DFT results

Within HSE06 hybrid DFT, cubic GaPdZrLi (P4̄3m) (in the LiZrPdAl lattice) is found to have a N(E) within ~0.4 eV of E_F of 0.190 states/eV per atom.
trigonal Pd₂CeCaAs₂ (P3̄m1) was studied in BEEF-vdW, where its N(E) within ~0.4 eV of E_F equals 2.422 states/eV per atom.
Within DFT (PBEsol), orthorhombic PtTaSi (Pnma) is found to have a N(E) within ~0.4 eV of E_F of 0.521 states/eV per atom, a G_Hill of 83.21 GPa, a Young's modulus (Voigt–Reuss–Hill average) of 224.1 GPa, a Poisson's ratio from the Hill-averaged bulk and shear moduli of 0.347, an isotropic aggregate V_P of 4.865 km/s and a speed of sound (shear waves, polycrystal) of 2.356 km/s.
Within r2SCAN meta-GGA, HfNb3Co8Cu4 (Pm-3m) (on the lattice of HfNb3Co8Al4) is found to have a N(E) within ~0.4 eV of E_F of 0.700 states/eV per atom.
Within rev-vdW-DF2, tetragonal Fe₂Ca₃O₅Br₂ (I4/mmm) (-4.5% biaxial strain parallel to (001)) is found to have a N(E) within ~0.4 eV of E_F of 0.439 states/eV per atom, a near-E_F spin polarization of -40.09 %, a maximum local spin moment of 2.686 Bohr magnetons, a strain energy of 39.08 meV per atom and a mean in-plane stress σ_∥ (positive = tensile) of -9.394 GPa.
Within r2SCAN meta-GGA, orthorhombic GeAs₂S₂Te₂ (Pmm2) (P = 0.5 GPa) (remark: doubtful) is found to have a N(E) within ~0.4 eV of E_F of 0.320 states/eV per atom.
monoclinic Ni₃PdTi₂HfP₄ (Pm) (in the HfTi₂PdNi₃As₄ lattice) was studied in LAK, where its N(E) within ~0.4 eV of E_F equals 0.368 states/eV per atom.
Within DFT-LDA, monoclinic C₁₀H₄Sb₂S₂ (P2₁/c) is found to have a N(E) within ~0.4 eV of E_F of 0.091 states/eV per atom.
Within HSE06 hybrid DFT, monoclinic HgPbTe₂ (C2/m) is found to have a N(E) within ~0.4 eV of E_F of 0.228 states/eV per atom.
tetragonal Co₈WTiTa₂ (P4̄m2) (P = 6 GPa) was studied in DFT-LDA, where its N(E) within ~0.4 eV of E_F equals 1.556 states/eV per atom, its near-E_F spin polarization equals -1.15 % and its maximum local spin moment equals 0.045 Bohr magnetons.
tetragonal Ru₉CrV₂ (P4/mmm) was studied in HSE06 hybrid DFT, where its N(E) within ~0.4 eV of E_F equals 0.843 states/eV per atom.
Within r2SCAN meta-GGA, monoclinic V₆PdPtSi₄ (Pm) (-1% axial strain in the [010] direction) is found to have a N(E) within ~0.4 eV of E_F of 0.673 states/eV per atom, a strain energy of 0.628 meV per atom and a uniaxial tensile stress (negative in compression) of -1.234 GPa.